Computed values

Calculations on LaPdInGa2 [I-4m2] (on the lattice of LaPdHgGa2) with GGA-PBEsol yield a density of states within about 0.2 eV of the Fermi energy of 0.401 states/eV per atom.
Calculations on Na2MnGeS4 [I-4] with r2SCAN+rVV10 yield an E_form of -1.07 eV/atom.